## hydroxylated wurtzite-structure ZnO(10-10) slab with 3.0 on-top OH, 3.0 bridging OH and 3.0 H2O per nm², reaction O-H* + AlCl3 → O-AlCl2* + HCl (first ligand exchange), 1.34 nm² supercell
transition-state theory on rev-vdW-DF2//r²SCAN+rVV10 results
remark: r2SCAN+rVV10 missed its lab check on barriers; other bonds change too; the products lie above the transition state
log10 of the rate constant of crossing the barrier in s⁻¹ (from an intermediate, 100 °C): 6.5
log10 of the rate constant of crossing the barrier in s⁻¹ (from an intermediate, 200 °C): 8.0
log10 of the rate constant of crossing the barrier in s⁻¹ (from an intermediate, 300 °C): 9.0
log10 of the rate constant of crossing the barrier in s⁻¹ (from an intermediate, 400 °C): 9.7

## otherwise clean Si(001)-2×1 with rebonded SB steps, reaction Br* + H* → HBr(g) (recombinative desorption) at the two atoms of the upper terrace's last dimer (Si-Br and Ge-H), 4.73 nm² cell
r²SCAN+rVV10 results
remark: not checked against measurements; a structure isn't fully relaxed; other bonds change too; the steps were kept buckled, though a level form with spins is lower in some methods
reaction energy (to the separated products): 2.46 eV
desorption energy of the gaseous product: 0.08 eV

## wurtzite AlN [P63mc], defect pair of O replacing N and Ga replacing Al (ON–GaAl), charge 0, spin 1/2, about Cs symmetry, nucleus: N with 3 Al at 1.87 to 1.89 Å and 1 Ga at 1.96 Å, 1.96 Å from the atom with the most spin, mean of 2 alike
r²SCAN on HSE06 geometries results
remark: this charge is never the stable one; in a test radical the isotropic part was over 25% off the all-electron value
isotropic ¹⁴N hyperfine coupling a: 26.1 MHz
axial ¹⁴N hyperfine coupling b (A∥ = a + 2b): 2.58 MHz

## a-Ga-Zn-O (cation ratio Ga:Zn = 1:2), Ga atom (bonded to 4 O; 3.99 Å from the defect) at an O vacancy holding two H (charge +2; as one H on metal and a hydroxyl; the missing O was bonded to 2 Ga and 1 Zn; nearest metals Ga at 1.9 Å, Ga at 1.9 Å, Ga at 2.9 Å, Zn at 3.0 Å and Zn at 3.3 Å)
HSE06 on r²SCAN geometries results
remark: such values missed their lab check; a learned potential made the glass
quadrupole coupling C_Q of ⁷¹Ga: -17.1 MHz

## rutile SnO2, defect pair of N replacing O and N replacing O (NO–NO), charge 0, spin 1, about C2h symmetry, nucleus: Sn with 6 O at 2.04 to 2.07 Å, 4.71 Å from the atom with the most spin, mean of 2 alike
DD-PBE0 on HSE06 geometries results
remark: the isotropic part lacks core polarization
isotropic ¹¹⁹Sn hyperfine coupling a: 11.5 MHz
axial ¹¹⁹Sn hyperfine coupling b (A∥ = a + 2b): 0.28 MHz

## ZrHfO4 [Pc], defect pair of Y replacing Zr and Sc replacing Hf (YZr–ScHf), polar orthorhombic phase, Hf and Zr in alternate (001) planes, charge -1, spin 1/2, about C1 symmetry, nucleus: O with 1 Hf at 2.04 Å, 1 Sc at 2.16 Å and 1 Zr at 2.16 Å, 2.73 Å from the atom with the most spin
HSE results
remark: this charge is never the stable one
isotropic ¹⁷O hyperfine coupling a: -7.66 MHz
axial ¹⁷O hyperfine coupling b (A∥ = a + 2b): -7.39 MHz
net spin on the atom (in its Voronoi cell): 0.041 electrons
net s spin on the atom (in its PAW sphere): 0.001 electrons
net p spin on the atom (in its PAW sphere): 0.038 electrons

## a-In-Zn-O (cation ratio In:Zn = 5:1), O atom (neighbours Zn at 1.92 Å (which has 4 O), In at 2.05 Å (5 O), In at 2.12 Å (5 O); 2.47 Å from the defect) at an O vacancy (charge +2; the missing O was bonded to 3 In; nearest metals In at 2.2 Å, In at 2.4 Å, In at 2.7 Å, Zn at 2.9 Å and In at 3.4 Å)
r²SCAN with a full core hole results
remark: such values missed their lab check; a learned potential made the glass
shift of the onset of the O K-edge absorption (relative to the same atom without the defect): -0.52 eV
shift of the centroid of the O K-edge absorption (relative to the same atom without the defect): -0.11 eV

## beta-Ga2O3 [C2/m], defect pair of a vacancy on the Ga sublattice and Ti replacing Ga (VGa–TiGa), charge +1, spin 1/2, on the Ga site with 4 O at a mean 1.84 Å and the Ga site with 4 O at a mean 1.84 Å, about C2 symmetry, nucleus: Ti with 6 O at 1.86 to 2.05 Å, part of the defect, 3.67 Å from the atom with the most spin
DD-PBE0 on HSE06 geometries results
remark: not checked against measurements; the ground state is unsure; may be spin-contaminated
quadrupole coupling eQVzz/h of ⁴⁷Ti: 18.6 MHz

## amorphous In-Ga-Zn-O (In:Ga:Zn = 4:2:3), Zn atom (bonded to 3 O; to 4 O without the defect; 3.77 Å from the defect) at an O vacancy with one H 2.7 Å away (charge -1; as H on metal; the missing O was bonded to 1 In, 1 Ga and 1 Zn; the metals nearest to the vacant site are Zn at 1.8 Å, In at 1.8 Å, In at 2.8 Å, In at 2.9 Å and Ga at 3.1 Å)
r²SCAN results
remark: such values missed their lab check; a learned potential made the glass; metals trap two of the electrons, and in HSE06 such forms are almost never as stable as charge +1
quadrupole coupling C_Q of ⁶⁷Zn: 47.4 MHz
field-gradient asymmetry η: 0.69

## rutile GeO2 [P42/mnm], Sc replacing Ge (ScGe), minimum-energy configuration at every charge state
HSE results
remark: the supercell may bias an open shell's anisotropy; not checked against measurements
transition level above the valence band top at a hydrostatic volume change of -1.5% (0/-1): 0.229 eV
transition level above the valence band top at a hydrostatic volume change of +1.5% (0/-1): 0.260 eV
transition level above the valence band top at -2% biaxial strain in the (001) plane (0/-1): 0.231 eV
transition level above the valence band top at +2% biaxial strain in the (001) plane (0/-1): 0.281 eV
transition level above the valence band top at -1% strain under uniaxial stress along [100] (0/-1): 0.248 eV
transition level above the valence band top at +1% strain under uniaxial stress along [100] (0/-1): 0.254 eV

## α-cristobalite SiO2 (101) with silanol number α_OH = 4.9 nm⁻² (single silanols), C atom (bonded to 3 H and C; one of 6 alike) of intact adsorbed Al(NEt2)3, surface concentration Γ = 0.61 nm⁻²
r²SCAN on r²SCAN+rVV10 geometries results
remark: at best metastable, as a reacted form is lower
Bader charge of C (ground state): -0.03 e
Bader charge of C (with the core hole, counting its charge): -1.11 e
adsorbate's gain of Bader electrons with the core hole (which overstates the charge transfer): 0.08
range of the initial-state C 1s shifts over the like atoms (highest less lowest): 0.35 eV

## the reactant complex of the gas-phase protolysis Ti(CH3)Cl3 + (CH3)2NNH2 → Ti(CH3N(CH3)NH)Cl3 + CH4, singlet
PW6B95-D3(BJ)//ωB97X-D3(BJ) results
remark: not checked against measurements
enthalpy at 298 K relative to the separated reactants: -65.2 kJ/mol

## clean platinum (111) surface, ordered monolayer of the sulfonic acid C12H26O3S (R-SO3H → RSO3* + ½ H2, R = dodecyl), coverage 5 molecules nm⁻², 1 per surface cell
optB88-vdW on rev-vdW-DF2 geometries results
remark: not checked against measurements; includes a rearrangement of the surface
reaction energy per molecule (from the uncoated surface and the gas, negative if favourable): -1.87 eV

## amorphous Si3N4 with 4.3 F and 4.3 NH per nm², etch step (*N)2SiF2 + Cl(g) → (*N)SiClF2 + *N• (Cl• breaking the Si-N back bond, from the Si side; once the site has reacted with 1 HF), at a site where one Si atom starts bonded to F at 1.58, F at 1.58, N at 1.73, N at 1.74 Å, 1.16 nm² cell
RPBE//r²SCAN+rVV10 results
remark: not checked against measurements; one patch of a glass that a learned potential made; one site of one small amorphous model; the surface is metastable, as it has a lower form; without the halogen atom's spin-orbit coupling
adsorption energy before reaction (negative if bound): -0.52 eV
reaction energy (from the separated reactants to the product, at the best site found): -0.65 eV

## an O vacancy with added H near the interface of SiO2 on 4H-SiC(11-20), 0.6 Å into the amorphous SiO2 from interface 1
HSE results
remark: one site in one model; the passivant doesn't stay bonded at the defect; involves a charge that breaks a bond of the interface's own; not checked against measurements
binding energy (positive if bound) relative to a free H atom (charge 0 before and after): 1.91 eV
binding energy (positive if bound) relative to a free H atom (Fermi level at the CBM of 4H-SiC): 3.39 eV

## amorphous In-Ga-Zn-O (In:Ga:Zn = 2:3:1), O atom (bonded to 2 Ga and 1 Zn; 3.22 Å from the defect) at interstitial H (charge +1; as a hydroxyl; nearest metals Ga at 2.6 Å, In at 2.7 Å, In at 2.7 Å, Zn at 3.2 Å and Ga at 3.2 Å)
HSE06 on r²SCAN geometries results
remark: such values missed their lab check; a learned potential made the glass; includes a lasting rearrangement of the glass
quadrupole coupling C_Q of ¹⁷O: 5.36 MHz

## ferroelectric orthorhombic (Pca2_1) ZrO2(001) sandwiched between short-circuited Si-terminated WSi2(001) electrodes, 8 cation planes thick, tetragonal WSi2 strained to fit the film, abrupt single-domain model, polarization counted from cubic fluorite, polarized from bottom to top, with one O moved from the film's outermost layer into the electrode at the top interface, one per 53 Å², neutral cell
r²SCAN+rVV10 results
remark: not checked against measurements
distance from the emptied site to the nearest Zr (after relaxation): 1.87 Å
distance from the emptied site to the nearest Si (after relaxation): 2.73 Å
distance from the emptied site to the nearest O (after relaxation): 1.92 Å
distance from the moved O to the nearest W (after relaxation): 2.15 Å
distance from the moved O to the nearest Si (after relaxation): 1.80 Å

## Al(CH3)Cl on Al-terminated Al3Ta(110) with 9.3 C atoms per nm² preadsorbed, supercell area of 1.4 nm²
rev-vdW-DF2 results
remark: this method missed its lab check on clean surfaces; the surface itself rearranges; the layer rearranges into a higher form than its reference, and a lower one may exist; an adsorbed state may be short-lived; the layer has a lower arrangement that the search missed; the search may have missed a lower arrangement of the layer; may include a further rebuilding of the surface
formation energy (against Al(s), CH4(g), HCl(g) and H2(g)): -2.38 eV

## overall reaction Mo(C6H6)2 (g) + 2SiH2I2 (g) → MoSi2 (s) + C6H6 (g) + 3C2H2 (g) + 4HI (g)
optB88-vdW//rev-vdW-DF2 results
remark: this method missed its lab check, putting depositions too far uphill
electronic reaction energy: 6.79 eV
reaction free energy with each gas at 1 bar (200 °C): 2.82 eV
reaction free energy with each gas at 1 bar (300 °C): 2.08 eV
reaction free energy with each gas at 1 bar (400 °C): 1.34 eV

## amorphous In-Ga oxide (In:Ga = 1:5), In atom (neighbours O at 2.04, 2.09, 2.13, 2.13 and 2.39 Å; nearest metal Ga at 3.12 Å; 2.67 Å from the defect) at an O vacancy (charge +2; the missing O was bonded to 1 In and 2 Ga; nearest metals Ga at 2.5 Å, In at 2.7 Å, In at 3.4 Å, Ga at 3.6 Å and Ga at 3.7 Å)
r²SCAN ΔSCF results
remark: not checked against measurements; a learned potential made the glass; includes a lasting rearrangement of the glass; without the cell's charged background, about 0.2 eV higher per unit of positive charge
core-level In 3d binding-energy shift (relative to its element's mean in the defect-free film): 0.43 eV

## Al(CH3CH(CH2)CH3)3 adsorbed on Al-terminated θ-CuAl2(001) precovered with 2.7 (Cp) per nm², supercell area of 1.83 nm²
RPBE//rev-vdW-DF2 results
remark: the same calculation in rev-vdW-DF2 missed its lab check on clean surfaces
adsorption energy (negative if bound): 0.55 eV

## Nb_Ru defect 4.6 Å below the Ru(10-10) surface
r²SCAN+rVV10 on rescaled rev-vdW-DF2 geometries results
remark: the same calculation in rev-vdW-DF2 missed its lab check on pure metals
substitution energy (Nb taken from solid Nb, Ru returned to solid Ru): -0.64 eV

## bilayer of GaSe-type GaInS2 (S-In-Ga-S from the bottom) on ZrS2 in AbC BccB stacking, sites labeled bottom to top, uppercase for anions and lowercase for cations, strained to the same lattice parameter
HSE06 on r²SCAN+rVV10 geometries results
remark: not checked against measurements
calculated band gap: 1.93 eV

## reaction SiH3CH3* → CH3* + SiH3* on Si-terminated IrSi(011) (axes b < a < c) precovered with 4.4 PF3 per nm², supercell area of 1.57 nm²
optB88-vdW//rev-vdW-DF2 results
remark: the same calculation in rev-vdW-DF2 missed its lab check on clean surfaces' barriers; an adsorbed state may be short-lived
reverse activation barrier from the separately adsorbed products: 2.26 eV

## AlAs [F-43m], under [221] uniaxial tensile stress
r²SCAN results
strain energy (at 1% tensile strain): 0.9 meV/atom
strain energy (at 2.5% tensile strain): 5.6 meV/atom
strain energy (at 5% tensile strain): 21.7 meV/atom
strain energy (at 7.5% tensile strain): 47.0 meV/atom
strain energy (at 10% tensile strain): 80.2 meV/atom
strain energy (at 12.5% tensile strain): 119.8 meV/atom

## a-InGaZnO4 terminated by OH at an areal density of 6.9 nm⁻², band of the W-O stretch of OH bonded to Ga and W (one mode per cell) at the reacting site after the step O-WF5* + H2O → O-WF4(OH)* + HF (earlier: WF6 binds at O-H and loses F as HF), 1.2 nm² surface cell
rev-vdW-DF2 results
remark: not checked against measurements; one small patch, and a learned potential made the glass; the product may have lower forms
infrared intensity (per cell, field normal to the surface): 8.7 km/mol

## gas-phase ligand-exchange reaction WH3Cl2 + BH3 → WH4Cl + BH2Cl
collision-limit rate theory on r²SCAN-D4//ωB97X-D3(BJ) results
remark: not checked against measurements; no saddle was found, and the real rate may be far lower; the pair may be trapped as a complex; strong spin-orbit coupling is left out
log10 of an upper bound on the rate constant in cm³ molecule⁻¹ s⁻¹ (100 °C, high-pressure limit): -15.9
log10 of an upper bound on the rate constant in cm³ molecule⁻¹ s⁻¹ (200 °C, high-pressure limit): -14.3
log10 of an upper bound on the rate constant in cm³ molecule⁻¹ s⁻¹ (300 °C, high-pressure limit): -13.2
log10 of an upper bound on the rate constant in cm³ molecule⁻¹ s⁻¹ (400 °C, high-pressure limit): -12.4

## corundum (Al2O3), defect pair of La replacing Al and Ga replacing Al (LaAl–GaAl), charge -1, spin 1/2, about C1 symmetry, nucleus: O with 3 Al at 1.82 to 1.94 Å, 1 Ga at 2.13 Å and 1 La at 2.80 Å, 2.13 Å from the atom with the most spin
HSE results
remark: this charge is never the stable one
isotropic ¹⁷O hyperfine coupling a: -180 MHz
axial ¹⁷O hyperfine coupling b (A∥ = a + 2b): -17.2 MHz
quadrupole coupling eQVzz/h of ¹⁷O: 2.37 MHz
field-gradient asymmetry η: 0.37
net spin on the atom (in its Voronoi cell): 0.121 electrons
net s spin on the atom (in its PAW sphere): 0.019 electrons

## Rh(111) at a terrace loading of 1.0 F/nm², etch step *RhF3 + *F → RhF4(g) (the Rh is an adatom, and takes F from the terrace), 0.99 nm² supercell
rev-vdW-DF2//r²SCAN+rVV10 results
remark: not checked against measurements; a higher saddle may lie on the way; its electronic state is in doubt; r2SCAN+rVV10's magnetism here may be an artefact
reverse barrier (from the adsorbed products): 0.45 eV

## freestanding (001)-oriented ZrO2 thin film 6 cation layers thick, cut from the ferroelectric orthorhombic Pca2_1 phase, polar direction c, 1×2 lateral cell, positive face capped with 2 OH⁻ and negative face with 2 H⁺, 2 Y atoms on the Zr sublattice and 1 vacant O site per 53 Å² cell, dopants confined to the outermost cation layer of the negative-polarity face
one-shot HSE06 on r²SCAN+rVV10 orbitals and geometries results
remark: the same calculation in r2SCAN+rVV10 missed its lab check; includes a lasting rearrangement of the host; the doped film is only metastable with the dopants in the middle; includes a rearrangement of a face with the dopants in the middle
segregation energy from the film's middle (negative if favorable): -0.185 eV per Y

## monoclinic HfO2(010) between TiN(001) electrodes, added O atom (bonded to 2 Hf at 1.93 to 1.97 Å with an angle of 111°; 4.1 Å into the monoclinic HfO2(010) from the electrode's outer plane) at interstitial O (4.1 Å into the monoclinic HfO2(010) from the electrode's outer plane) in a stack
PBEsol ΔSCF on r²SCAN geometries results
remark: atoms' shifts narrowly missed their lab check; one small model of the interface; the stack has a lower, rebuilt form; includes a wider rearrangement of the stack; atoms move off their sites; the shift's zero is unsure by a few tenths of an eV
core-level O 1s binding-energy shift (relative to the mean line 3 to 5.5 Å from the metal in the monoclinic HfO2(010) without the defect): -1.25 eV
initial-state part of the O 1s shift (relative to the mean line 3 to 5.5 Å from the metal in the monoclinic HfO2(010) without the defect): -1.22 eV
final-state (screening) part of the O 1s shift (relative to the mean line 3 to 5.5 Å from the metal in the monoclinic HfO2(010) without the defect): -0.03 eV

## SiH3N(CH3)2 on Ni/Si-terminated NiSi(111) with 2.6 preadsorbed PF3 per nm², supercell area of 1.16 nm²
rev-vdW-DF2 results
remark: the layer rearranges into a higher form than its reference, and a lower one may exist; an adsorbed state may be short-lived
shortest bond from adsorbate N to surface Si: 1.95 Å
shortest bond from adsorbate Si to surface Ni: 2.28 Å
shortest bond from adsorbate Si to surface Si: 2.80 Å
shortest bond from adsorbate H to surface Ni: 1.54 Å
C-N bond length within the adsorbate: 1.49 Å
N-Si bond length within the adsorbate: 1.88 Å